crystal  system  functional  remark  shortest bond from adsorbate Al to surface Ir [Å]  shortest bond from adsorbate I to surface Ir [Å]  shortest bond from adsorbate I to surface Al [Å]  longest Al-I bond length within the adsorbate [Å]
AlI₃* on Al/Ir-terminated IrAl(110) precovered with 2.9 PF₃/nm²  A = 1.02 nm²  rev-vdW-DF2  an adsorbed state may be short-lived  2.40  2.79  3.18  2.84